Simulation summary

Crystal & System & Method & Remark & Mean length of the Bi atom's bonds to the host (in the third atomic layer (under a dimer row)) [Å] & Mean length of the Bi atom's bonds to the host (in the fourth atomic layer (under a dimer row)) [Å] \\
\hline
clean Si(001)-2×1, calculated in a cell of four dimers & neutral Bi atom on Si's site, in-plane supercell area 1.18 nm² & r2SCAN+rVV10 & includes a rearrangement of the surface & 2.83 & 2.64 \\